DFT results

* hydrogenated amorphous silicon carbonitride (SiCN:H) with 39% H (modelled as Si36N22C28H54), reaction Si-H + CH3OH → Si-OCH3 + H2 of one molecule with one Si-H bond, at one 1.49 Å bond picked for a low transition state, with the attacked Si bonded to 1 H, 2 N and 1 C, and the leaving H to 1 Si: rev-vdW-DF2 on r2SCAN+rVV10 geometries (remark: not checked against measurements; the glass is a bond-switching model) pre-reaction complex (PRC) formation energy from the free gas molecule and the empty glass host -0.58 eV
* a parallel bilayer of MoSe2 on WSe2 in AbA BcB stacking, sites lettered from the bottom, anions in capitals, strained to a common lattice, in an applied vertical field D/ε0, positive upward, atoms held fixed: r2SCAN+rVV10 (remark: not checked against measurements) electronic polarizability per area α_⊥/ε_0 (from the slope of the potential step versus applied field) 11.10 Å
* Al3Li in Pm-3m, interstitial C: LAK + defect scattering theory (remark: not checked against measurements) specific residual resistivity (dilute limit) 11.0 μΩ cm per at.%
* bare Ni(100) following sulfur adsorption, 4.2 × 10¹⁴ cm⁻² S added, reaction 1/2 S2(g) → S(surface), cell area 0.96 nm²: RPBE//r2SCAN+rVV10 (remark: r2SCAN+rVV10 missed its lab check; its electronic state is in doubt) average reaction energy from zero to this coverage -2.97 eV, average reaction energy from 1.0 per nm² to this coverage -2.94 eV
* gas-phase reaction SiH3N(CH3)2 → SiH3NCH3 + CH3: a collision-limit estimate on CCSD(T)//PBE0-D3(BJ) with Lindemann falloff (remark: not checked against measurements) log k upper limit (base 10, k in s⁻¹) at 300 °C and 100 Pa N2 -12.9
* gaseous CoOBr2⁻, anion of: dibromooxocobalt: ωB97M-V//ωB97X-D3(BJ) ground-state spin multiplicity (2S + 1) 5
* gas-phase DEA reaction SiHClI + e⁻ → SiClI⁻ + H: ωB97M-V//ωB97X-D3(BJ) (remark: not checked against measurements) E_th (thermochemical, 0 K) 0.50 eV
* gas-phase reaction IrCl(CO)3 → IrCl(CO)2 + CO: a collision-limit estimate on ωB97M(2)//PBE0-D3(BJ) with Lindemann falloff (remark: not checked against measurements) log k upper limit (base 10, k in s⁻¹) at 300 °C and 100 Pa N2 2.3
* gaseous Hf(NH2)3(NMe2), name: triamido(dimethylamido)hafnium: ωB97M-V without VV10//ωB97X-D3(BJ) magnitude of the dipole moment 0.30 D
* sinoite (Si2ON2), Co_Si: HSE06 (remark: this method missed its lab check on levels) E_ZPL (hole capture, initial charge -2) 3.53 eV, E_rel (h⁺ capture at q = -2) 0.79 eV, avg. phonon energy (h⁺ capture at q = -2) 107 meV, Huang–Rhys factor (lower bound) for hole capture in the -2 charge state 7.3, classical barrier for nonradiative hole capture in charge state -2 2.40 eV, emission peak energy for radiative hole capture in charge state -2 2.75 eV
* gaseous Sb(vinyl)3, name: trivinylantimony: CCSD(T)//ωB97X-D3(BJ) (remark: not checked against measurements) vertical IP 8.50 eV, first adiabatic ionization energy (cation relaxes to a rearranged structure) 6.81 eV
* dissociation of Ru(cyclo[C(CHCH3)CHCHCHCHCH])(CHD)* into Ru(CHD)* and cyclo[C(CHCH3)CHCHCHCHCH]* on the Ru(0001) surface, chd: 1,3-cyclohexadiene: harmonic transition-state theory on optB88-vdW//rev-vdW-DF2 (remark: the same calculation in rev-vdW-DF2 missed its lab check on barriers; close to its periodic image, so may depend on the cell's size; the barrier may be far too high, as the path may not begin at the reactant's lowest pose; no saddle, as the path falls straight to the products) base-10 logarithm of the forward reaction rate constant in s⁻¹ at 200 °C 9.4, base-10 logarithm of the forward reaction rate constant in s⁻¹ at 300 °C 10.1, base-10 logarithm of the forward reaction rate constant in s⁻¹ at 400 °C 10.5, 300 °C reverse rate constant per site at unit coverages, log10(k/s⁻¹) 5.6
* amorphous InGaZnO4, Zn atom (bonded to 4 O; 3.24 Å from the defect) at interstitial H (charge -1; as a hydroxyl; nearest metals Zn at 2.4 Å, Zn at 2.4 Å, Zn at 2.5 Å, In at 2.7 Å and Ga at 2.8 Å): HSE06 on r2SCAN geometries (remark: such values missed their lab check; a learned potential made the glass; metals trap two of the electrons, and in HSE06 such forms are almost never as stable as charge +1; includes a lasting rearrangement of the glass) ⁶⁷Zn NMR quadrupolar coupling parameter C_Q 28.2 MHz
* gas-phase dissociation InCl2(OEt)⁻ → InCl(OEt)⁻ + Cl: ωB97M-V//ωB97X-D3(BJ) (remark: not checked against measurements) 0 K dissociation energy 2.86 eV
* SiH-covered Rh(111), A = 1.01 nm²: r2SCAN+rVV10//rev-vdW-DF2 (remark: lies above a mixture of thinner and denser layers in rev-vdW-DF2; the slab's lower magnetic state isn't used) average formation energy per adsorbed species at 13.9 per square nanometre, relative to SiH4 and H2 in the gas phase -1.32 eV
* wurtzite ZnO with Se on 2.08% of the anion sites, stress-free, Zn48O47Se cell, single domain: r2SCAN+rVV10 (remark: not checked against measurements) 33 component of the piezoelectric stress tensor e 1.32 C/m2, 31 component of the piezoelectric stress tensor e -0.65 C/m2, 15 component of the piezoelectric stress tensor e -0.52 C/m2, e31,eff of a substrate-clamped thin film -1.34 C/m2